Computed values

Formula  Functional  Ag-O distance (centre to ligand) [Å]  Intrinsic atomic orbital charge on the central Ag [e]  Bader charge on the central Ag [e]
gaseous Ag(OEt)  PBE0-D3(BJ)  2.028  0.59  0.55